According to RPBE//rev-vdW-DF2, the reaction SiH2SiH2* → 2 SiH2* on Sc/Si-terminated ScSi(010) (axes c < a < b) (remark: not checked against measurements) has a surface reaction energy ΔE, each adsorbate in its own cell of 0.22 eV.

According to r2SCAN+rVV10, the ligand transfer F* + AlCl(CH3)2 → Cl* + AlF(CH3)2, which hands Cl to a top Al atom (originally bonded to 5 F) on fivefold-coordinated site on the α-AlF₃ (011̄2) surface (1.92 nm² cell) (remark: not checked against measurements; the ligand ends on another atom) has a reaction energy from the deepest bound state found to the separated products of 2.94 eV.

According to optB88-vdW//rev-vdW-DF2, the reaction BH2Cl* → BH2* + Cl* on Rh(100) (remark: not checked against measurements) has a surface reaction energy ΔE, each adsorbate in its own cell of -0.99 eV.

According to optB88-vdW//rev-vdW-DF2, bond cleavage in Mo(NH₃)I₂* yielding Mo(NH₃)I* and I* on the Mo/N-terminated (001) facet of β-phase Mo₂N (remark: this method puts whole depositions too far uphill) has a surface reaction energy ΔE, each adsorbate in its own cell of -0.21 eV.